Simulation summary

r2SCAN run on Ba5Rh5Sn in P-6m2 finished: E_f = -0.23 eV atom⁻¹